Q: What does r2SCAN+rVV10 give for the (100) surface of TeO2F2 (space group P21/c)?
A: The ionization energy is 9.87 eV.

Q: What does r2SCAN+rVV10 give for the (001) surface of InSn2Sb (space group Pmmn)?
A: The ionization energy is 4.24 eV.

Q: What does r2SCAN+rVV10 give for the (1 0 0) face of RbAgMoS<sub>4</sub> (space group I-4)?
A: The ionization energy is 5.92 eV.

Task: estimate the r2SCAN+rVV10 result for the (100) surface of Bi2Po2Te (space group Pnma).
Answer: ionization energy 4.69 eV

Task: estimate the r2SCAN+rVV10 result for the (0 0 1) face of Hg<sub>3</sub>As<sub>4</sub>O<sub>12</sub>I<sub>2</sub> (space group P-1).
Answer: ionization energy 6.84 eV

Task: estimate the r2SCAN+rVV10 result for the (116) surface of Zn3TeSe2 (space group I-4m2).
Answer: ionization energy 5.71 eV

Q: What does r2SCAN+rVV10 give for the (201) surface of CsMoO3F (space group P-421m)?
A: The ionization energy is 7.25 eV.

Q: What does r2SCAN give for the (0 0 1) face of HgAs<sub>2</sub> (space group P4<sub>1</sub>2<sub>1</sub>2)?
A: The ionization energy is 4.77 eV.

Task: estimate the r2SCAN+rVV10 result for the (1 1 0) face of HgZnS<sub>2</sub> (space group Pna2<sub>1</sub>).
Answer: ionization energy 5.92 eV

Task: estimate the r2SCAN+rVV10 result for the (1 1 0) face of Pb<sub>3</sub>SnTe<sub>4</sub> (space group P4/mmm).
Answer: ionization energy 4.53 eV

Task: estimate the r2SCAN+rVV10 result for the (1 1 0) face of BeBrF (space group Pbcm).
Answer: ionization energy 7.43 eV

Q: What does r2SCAN give for the (0 1 0) face of Li<sub>4</sub>SbN<sub>3</sub> (space group Ibca)?
A: The ionization energy is 3.12 eV.

Task: estimate the r2SCAN result for the (1 0 1) face of Be<sub>2</sub>CO<sub>4</sub> (space group I-42d).
Answer: ionization energy 5.55 eV

Q: What does r2SCAN+rVV10 give for the (101) surface of BiInTe3 (space group P21/m)?
A: The ionization energy is 5.02 eV.

Task: estimate the r2SCAN+U result for the (11-20) face of MnTcO<sub>3</sub> (space group R3c).
Answer: ionization energy 5.07 eV

Task: estimate the r2SCAN+rVV10 result for the (1 0 3) face of Y<sub>2</sub>O<sub>2</sub>Se (space group I4/mmm).
Answer: ionization energy 4.31 eV

Task: estimate the r2SCAN result for the (0001) surface of Cr2S3 (space group R-3c).
Answer: ionization energy 6.64 eV

Task: estimate the r2SCAN result for the (0 1 0) face of (NH<sub>4</sub>)<sub>5</sub>KTa<sub>6</sub>Cl<sub>20</sub> (space group Cm).
Answer: ionization energy 4.31 eV

Q: What does r2SCAN give for the (1 1 2) face of CsBO<sub>2</sub> (space group I4/mcm)?
A: The ionization energy is 6.07 eV.

Q: What does r2SCAN+rVV10 give for the (0 0 1) face of AgCu<sub>2</sub>SbS<sub>4</sub> (space group I-42m)?
A: The ionization energy is 5.27 eV.

Task: estimate the r2SCAN result for the (01-11) surface of BaMg2Sb2 (space group P-3m1).
Answer: ionization energy 3.90 eV

Task: estimate the r2SCAN result for the (0 1 0) face of Cs<sub>3</sub>TlSc<sub>2</sub>Te<sub>6</sub> (space group C2/c).
Answer: ionization energy 4.60 eV

Task: estimate the r2SCAN result for the (0 0 1) face of SrO<sub>2</sub> (space group I4/mmm).
Answer: ionization energy 5.07 eV

Task: estimate the r2SCAN+rVV10 result for the (1 1 -1) face of HgCdO<sub>2</sub> (space group C2/m).
Answer: ionization energy 5.48 eV

Q: What does r2SCAN give for the (0 0 1) face of SnPO<sub>3</sub>Cl<sub>3</sub> (space group P-1)?
A: The ionization energy is 8.18 eV.

Q: What does r2SCAN give for the (1 0 2) face of Ca<sub>2</sub>CuFeO<sub>3</sub>S (space group P4/nmm)?
A: The ionization energy is 3.23 eV.

Task: estimate the r2SCAN result for the (1 0 0) face of AlPO<sub>4</sub> (space group Cmmm).
Answer: ionization energy 7.73 eV

Task: estimate the r2SCAN result for the (11-20) face of TeO<sub>3</sub> (space group R-3c).
Answer: ionization energy 9.02 eV

Q: What does r2SCAN give for the (0 0 1) face of Mg<sub>2</sub>SiO<sub>4</sub> (space group Pmma)?
A: The ionization energy is 7.95 eV.

Q: What does r2SCAN+rVV10 give for the (1 1 2) face of Ca<sub>2</sub>SnS<sub>4</sub> (space group Cmcm)?
A: The ionization energy is 5.66 eV.

Q: What does r2SCAN give for the (2 1 1) face of BaSrRe<sub>2</sub>O<sub>6</sub> (space group Fm-3m)?
A: The ionization energy is 3.40 eV.

Task: estimate the r2SCAN result for the (0 0 1) face of anticotunnite Li<sub>2</sub>O.
Answer: ionization energy 3.96 eV